Calculations on C₂₀H₁₆Br₂ (P1̄) with HSE06+D3 yield a calculated min. direct gap of 4.335 eV. With PBEsol, we obtain for TiCuLa₃S₇ (P6₃) an elastic stiffness coefficient c33 of 91.51 GPa, an elastic stiffness coefficient c44 of 30.91 GPa, a Voigt-Reuss-Hill Poisson ratio ν_VRH of 0.298, an isotropic aggregate VP of 4.763 km s⁻¹, a polycrystalline shear wave velocity of 2.553 km s⁻¹ and a Debye temperature from elastic constants of 302.8 K. With PET-OMat-S (machine-learned potential), we obtain for Ni3Fe2Co2 (Imm2) a bulk modulus of 173 GPa. With LDA, we obtain for AuSbO₂ (R3̄m) a calculated energy band gap of 0.00 eV. Calculations on bismuth telluride (Bi₂Te₃) (P3̄m1) with rev-vdW-DF2 yield a hole conductivity effective mass (directional harmonic mean) of 0.212 m0. As measured, Bi2Te3 (R-3m) has a hole mass of 0.21 m_e (300 K). Calculations on ordered Co₂FeSi₀.₇₅Ge₀.₂₅ (Pm3̄m) with PBEsol yield an atomic volume of 10.8 Å^3/atom. Calculations on Sc₄AsS₄ (C2/m) with HSE06 yield a DOS within ~0.2 eV of EF of 0.214 states/eV per atom. With PBEsol, we obtain for Sn₃InAu₁₀Co₂ (Cm) (nonmagnetic calculation) a lattice constant a of 10.91 Å, a lattice parameter b of 8.873 Å, a cell parameter along the c axis of 7.819 Å, a density of 15.11 g cm⁻³ and an average nearest-neighbor distance ⟨dNN⟩ of 2.710 Å. Calculations on Ni₄CoHf (F4̄3m) (in the unit cell of HfPtNi₄) with PBEsol yield an average nearest-neighbor distance ⟨dNN⟩ of 2.481 Å and an average distance from the Co site to its 16 nearest neighbors of 2.794 Å. With PBEsol, we obtain for GaCdNi₂Fe₄ (P4̄m2) a net magnetization of 1.22 μB/atom. Calculations on Ta2S5 (Cmmm) with PBEsol yield a Debye temperature from elastic constants of 318.4 K. Calculations on Pd₄Mn₃ (C2/m) with PBEsol (remark: not the ground state) yield a bulk modulus of 148 GPa.